First-principles data

compound & space group & case & functional & remark & substitution energy [eV] \\
\hline
MoZrHfN$_3$ & P6$_3$mc, no. 186 & substitutional tungsten impurity at the molybdenum site, 1 out of 8 & vdW-DF & doubtful: it includes the strain energy of another functional's geometry & 0.22 \\